Simulation summary

## monoclinic zirconia [P2$_{1}$/c], As-on-O substitution, threefold-coordinated O site, charge state +5, As relaxed off-site into an interstitial–vacancy-like configuration
GGA-PBEsol results
interatomic distance from As to its 2nd nearest Zr among the neighbours of As and of its original site: 3.00 Å
longitudinal force constant between As and the 2nd nearest of the Zr atoms neighboring it or its starting site: 5.6 eV/Å²
3rd shortest As–Zr distance, counting neighbors of As and of its unrelaxed position: 3.18 Å
As–Zr stretching force constant for the 3rd nearest Zr among the neighbors of As and of its initial site: 3.1 eV/Å²
d(As–O) for the 6th closest O atom among the neighbours of As and of its initial site: 3.20 Å
k$_{stretch}$(As–O) for the 6th closest O to As among those adjacent to it or to its initial site: -0.7 eV/Å²